First-principles data

TaV2MoO6 (space group R3), +0.5% uniaxial strain along [0001] by DFT (PBE) -> lattice parameter a 4.885 Å, unit cell dimension c 15.42 Å, D_calc 7.422 g/cm3, mean NN distance 2.006 Å, minimum first-shell distance around Ta 2.071 Å, largest Ta–ligand distance in the first coordination shell 2.149 Å